Ag3YGa2Se6 in I-4
functional: DFT-PBEsol
harmonic mean of the directional hole effective masses: 1.398 m_0

α-cesium lead bromide, +1% [110] uniaxial strain, lateral dimensions fixed
functional: SCAN
calculated minimum vertical band gap: 1.909 eV